Calculated properties

Q: What does MN15-L give for Ru3WNbV [P4mm]?
A: The density of states N(E) averaged over approximately E_F ± 0.2 eV is 0.864 states/eV per atom.

Q: What does SCAN give for MnAgTe2 [R3m] (remark: not the ground state)?
A: The density of states N(E) averaged over approximately E_F ± 0.2 eV is 0.343 states/eV per atom, the mean Fermi velocity ⟨v_F⟩ is 5.173 10⁵ m/s, the spin polarization near E_F is 98.63 % and the max. atomic spin moment m_s is 3.959 μ_B.

Task: estimate the PBEsol result for Co5Fe3Mn2 [P4/mmm] (under an applied pressure of 3 GPa).
Answer: density of states N(E) averaged over approximately E_F ± 0.2 eV 1.369 states/eV per atom, spin polarization near E_F 27.67 % and max. atomic spin moment m_s 2.033 μ_B

Task: estimate the BLYP result for RuW [Pmma].
Answer: density of states N(E) averaged over approximately E_F ± 0.2 eV 1.123 states/eV per atom and mean Fermi velocity ⟨v_F⟩ 3.701 10⁵ m/s

Q: What does LAK give for Ga3PdCa3Ge2 [P-62m] (+1% biaxial strain parallel to (0001))?
A: The density of states N(E) averaged over approximately E_F ± 0.2 eV is 0.291 states/eV per atom.

Task: estimate the PBEsol+SOC result for FeMn [Pm-3m].
Answer: density of states N(E) averaged over approximately E_F ± 0.2 eV 1.226 states/eV per atom and largest absolute orbital contribution to an atom's magnetic moment 0.041 μ_B

Task: estimate the PBEsol result for Gd2CuO4 [I4/mmm].
Answer: density of states N(E) averaged over approximately E_F ± 0.2 eV 0.111 states/eV per atom, spin polarization near E_F 11.44 % and max. atomic spin moment m_s 6.772 μ_B

Task: estimate the HSEsol result for Au [Fm-3m].
Answer: density of states N(E) averaged over approximately E_F ± 0.2 eV 0.233 states/eV per atom and mean Fermi velocity ⟨v_F⟩ 16.46 10⁵ m/s

Q: What does r²SCAN give for ZrVCN [P4mm]?
A: The density of states N(E) averaged over approximately E_F ± 0.2 eV is 0.497 states/eV per atom.

Task: estimate the r²SCAN result for Sn2CuTe3 [Immm] (uniaxial strain ∥ [100]: +1.2%).
Answer: density of states N(E) averaged over approximately E_F ± 0.2 eV 0.375 states/eV per atom, strain-induced change in total energy 0.702 meV atom⁻¹ and uniaxial stress σ (positive in tension) 0.690 GPa

Q: What does TM give for AuSrAs [P-6m2]?
A: The density of states N(E) averaged over approximately E_F ± 0.2 eV is 0.246 states/eV per atom and the mean Fermi velocity ⟨v_F⟩ is 3.918 10⁵ m/s.

Task: estimate the PBEsol result for Ba2CuP2 [Cmc21] (+4.5% shear strain between [100] and [001]).
Answer: density of states N(E) averaged over approximately E_F ± 0.2 eV 0.616 states/eV per atom, strain-induced change in total energy 3.059 meV atom⁻¹ and shear component of the stress tensor 0.756 GPa